Computed values

Crystal & System & Method & Remark & Smallest bond length between N of the adsorbate and Mo of the surface [Å] & Longest carbon-nitrogen bond length in the adsorbate [Å] & Intra-adsorbate N–N bond length [Å] \\
\hline
(CH3)2NNH2 on Cl/Mo(110) at an Cl precoverage of 8.0 atoms/nm² & 1.12 nm² cell & rev-vdW-DF2 & the layer rearranges into a higher form than its reference, and a lower one may exist & 2.37 & 1.46 & 1.45 \\